Computed values

With mBEEF, we obtain for LaInS3 (Pnma) a harmonic average of the effective mass of holes over crystal directions of 0.688 m_0.
With HSE, we obtain for Cs3Au2Cl2Br3 (I4/mmm) a harmonic average of the effective mass of holes over crystal directions of 1.800 m_0.
Calculations on CuSn2GaO4 (C2/m) with r²SCAN yield a harmonic average of the effective mass of holes over crystal directions of 1.054 m_0.
Calculations on Hf2SnZrSe8 (P3m1) with MS1 yield a harmonic average of the effective mass of holes over crystal directions of 0.602 m_0.
With GAM, we obtain for Tl2PdF3Br (Amm2) (remark: doubtful: it relaxed to a cell whose proportions differ from the given one's by over 8%) a harmonic average of the effective mass of holes over crystal directions of 2.618 m_0 and a highest zone-center phonon frequency of the computed cell of 429.0 1/cm.
With vdW-DF3-opt2, we obtain for Nb2S5 (C2/c) a harmonic average of the effective mass of holes over crystal directions of 0.532 m_0.
Calculations on Cs2HfBrI5 (I4mm) with GGA-PBEsol (remark: doubtful) yield a harmonic average of the effective mass of holes over crystal directions of 0.718 m_0.
With r²SCAN, we obtain for Al2SiSe (I-42d) a harmonic average of the effective mass of holes over crystal directions of 0.565 m_0, a G_Hill of 36.26 GPa, an E_Hill of 91.92 GPa, an elastic constant C11 of 97.05 GPa and an elastic constant C12 of 51.85 GPa.
Calculations on HfSiGe2O8 (P2/m) with HLE16 yield a harmonic average of the effective mass of holes over crystal directions of 2.099 m_0.
With mBEEF, we obtain for ordered Na0.5Li0.5GaTe2 (I-4) a harmonic average of the effective mass of holes over crystal directions of 0.462 m_0.
With OFR2, we obtain for TiSi3C4 (R3m) a harmonic average of the effective mass of holes over crystal directions of 0.701 m_0.
Calculations on ordered Zn0.75Hg0.25S0.5Se0.5 (R3m) with GGA-PBEsol yield a harmonic average of the effective mass of holes over crystal directions of 0.245 m_0.